Calculated properties

* substitutional C on the Si site near the interface of nitrided SiO2 on 4H-SiC(11-20), 2.3 Å deep in the 4H-SiC, measured from interface 1: hybrid DFT (HSE06) (remark: one site in one model; shallow levels aren't counted) stable net charge throughout the forbidden gap of the 4H polytype of SiC 0.00 e